Calculated properties

formula, symmetry, case, theory, result, experiment
orthorhombic NaTh2Te6, "Immm, orthorhombic", -, r2SCAN+rVV10, theoretical density 6.83 g cm⁻³; energy relative to the most stable decomposition products -10 meV/atom; E_coh 4.45 eV atom⁻¹; density of states at the Fermi level 0.09 per eV per atom, -
triclinic Li2CrO3, "P-1, triclinic", -, r2SCAN+U, theoretical density 3.25 g cm⁻³; energy relative to the most stable decomposition products 34 meV/atom, -
trigonal Cs3Sc2Br9, "P-3m1, trigonal", -, r2SCAN+rVV10, theoretical density 4.28 g cm⁻³; E_coh 3.78 eV atom⁻¹, -
cubic Na3SbTe4, "P-43m, cubic", -, r2SCAN+rVV10, theoretical density 2.72 g cm⁻³; E_coh 2.54 eV atom⁻¹, -
tetragonal RbLiS, "P4/nmm, tetragonal", -, r2SCAN, theoretical density 2.92 g cm⁻³; energy relative to the most stable decomposition products -29 meV/atom; E_coh 3.15 eV atom⁻¹, -
triclinic HfTaNbO7, "P1, triclinic", -, r2SCAN+rVV10, theoretical density 9.32 g cm⁻³; energy relative to the most stable decomposition products 41 meV/atom; E_coh 7.42 eV atom⁻¹, -
orthorhombic Rb2AgVSe4, "Fddd, orthorhombic", -, r2SCAN+rVV10, theoretical density 4.43 g cm⁻³; energy relative to the most stable decomposition products -28 meV/atom; E_coh 3.57 eV atom⁻¹, -
trigonal Lu2CTe, "P-3m1, trigonal", -, r2SCAN+rVV10, theoretical density 9.98 g cm⁻³; E_coh 5.78 eV atom⁻¹; density of states at the Fermi level 0.168 per eV per atom, -
cubic MnPtAs, "F-43m, cubic", -, PBE, theoretical density 9.95 g cm⁻³; energy relative to the most stable decomposition products 178 meV/atom; E_coh 4.39 eV atom⁻¹; density of states at the Fermi level 0.28 per eV per atom, -
rhombohedral Be2(BO3)F, "R32, rhombohedral", -, r2SCAN, theoretical density 2.24 g cm⁻³; energy relative to the most stable decomposition products -73 meV/atom; E_coh 6.32 eV atom⁻¹, -
monoclinic LiOH·2H2O, "Pm, monoclinic", -, r2SCAN+D4, theoretical density 1.40 g cm⁻³; energy relative to the most stable decomposition products 37 meV/atom, -
tetragonal CsZn4P3, "P4/mmm, tetragonal", -, r2SCAN, theoretical density 4.72 g cm⁻³; energy relative to the most stable decomposition products -46 meV/atom; E_coh 2.51 eV atom⁻¹, -
cubic LiNi2Sn, "Fm-3m, cubic", -, r2SCAN, theoretical density 7.69 g cm⁻³; energy relative to the most stable decomposition products 20 meV/atom; E_coh 3.76 eV atom⁻¹; density of states at the Fermi level 0.57 per eV per atom, -
Zn4MnO2N3, P1, -, r2SCAN+rVV10, theoretical density 5.73 g cm⁻³; energy relative to the most stable decomposition products 54 meV/atom; E_coh 3.80 eV atom⁻¹, -
orthorhombic FeSbAs, "Pmn2_1, orthorhombic", -, r2SCAN, theoretical density 7.57 g cm⁻³; E_coh 3.37 eV atom⁻¹; density of states at the Fermi level 0.247 per eV per atom, -
Cr2F5, P-1, -, r2SCAN+U, theoretical density 3.34 g cm⁻³; energy relative to the most stable decomposition products 27 meV/atom, -
orthorhombic TiSCl, "Pmmn, orthorhombic", -, r2SCAN+rVV10, theoretical density 3.22 g cm⁻³; energy relative to the most stable decomposition products 31 meV/atom; E_coh 4.89 eV atom⁻¹; density of states at the Fermi level 0.34 per eV per atom, -
monoclinic SrMgVN3, "P2_1, monoclinic", -, r2SCAN, theoretical density 3.96 g cm⁻³; energy relative to the most stable decomposition products 30 meV/atom; E_coh 4.98 eV atom⁻¹, -
ZrCl2, C2/m, -, r2SCAN+D4, theoretical density 3.94 g cm⁻³; energy relative to the most stable decomposition products 41 meV/atom, -
trigonal BaOs2O6, "P-31m, trigonal", spin polarization neglected, r2SCAN, theoretical density 7.49 g cm⁻³; E_coh 5.52 eV atom⁻¹; density of states at the Fermi level 0.366 per eV per atom, -
Rh4BeAl3, I4/mmm, -, r2SCAN, theoretical density 8.28 g cm⁻³; energy relative to the most stable decomposition products 0 meV/atom; E_coh 5.60 eV atom⁻¹; density of states at the Fermi level 0.16 per eV per atom, -
CaCd2As2, P-3m1, -, r2SCAN, theoretical density 5.69 g cm⁻³; energy relative to the most stable decomposition products -86 meV/atom; E_coh 2.74 eV atom⁻¹, "density 5.74 g/cm³ (CaAl2Si2 type, X-ray density, X-ray diffraction)"
CaNb2O4, Pnnm, -, r2SCAN, theoretical density 5.48 g cm⁻³; energy relative to the most stable decomposition products 53 meV/atom; E_coh 6.63 eV atom⁻¹, -
triclinic KV3O5, "P1, triclinic", -, r2SCAN+U, theoretical density 4.20 g cm⁻³; energy relative to the most stable decomposition products 9 meV/atom, -
hexagonal CeCo4B, "P6/mmm, hexagonal", spin polarization neglected, r2SCAN, theoretical density 8.96 g cm⁻³; E_coh 4.94 eV atom⁻¹; density of states at the Fermi level 1.19 per eV per atom, -
cubic Cs2AgCuBr6, "Fm-3m, cubic", -, r2SCAN+rVV10, theoretical density 5.21 g cm⁻³; E_coh 2.88 eV atom⁻¹; density of states at the Fermi level 0.277 per eV per atom, -
Cs2RbGdI6, R3, -, PBE, theoretical density 3.67 g cm⁻³; energy relative to the most stable decomposition products 14 meV/atom; E_coh 2.90 eV atom⁻¹, -
tetragonal CaEu4O5, "I4/m, tetragonal", -, r2SCAN, theoretical density 7.71 g cm⁻³; energy relative to the most stable decomposition products 24 meV/atom; E_coh 5.55 eV atom⁻¹; density of states at the Fermi level 0.40 per eV per atom, -
monoclinic B2C13N2, "Pc, monoclinic", -, r2SCAN+rVV10, theoretical density 2.29 g cm⁻³; energy relative to the most stable decomposition products 34 meV/atom; E_coh 7.50 eV atom⁻¹, -
rhombohedral CsCr(CO3)2, "R-3, rhombohedral", -, r2SCAN+U, theoretical density 3.68 g cm⁻³; energy relative to the most stable decomposition products -70 meV/atom, -
tetragonal WCrReP, "I-42m, tetragonal", -, r2SCAN, theoretical density 13.86 g cm⁻³; energy relative to the most stable decomposition products 111 meV/atom; E_coh 5.78 eV atom⁻¹; density of states at the Fermi level 0.59 per eV per atom, -
cubic MgH2, "Fd-3m, cubic", -, r2SCAN, theoretical density 1.14 g cm⁻³; energy relative to the most stable decomposition products 74 meV/atom; E_coh 2.32 eV atom⁻¹, "MgH2 (P42/mnm): cohesive energy 658.3 kJ/mol, or 2.274 eV per atom (298 K); MgH2 (tetragonal, P42/mnm): density 1.45 g/cm³ (298 K)"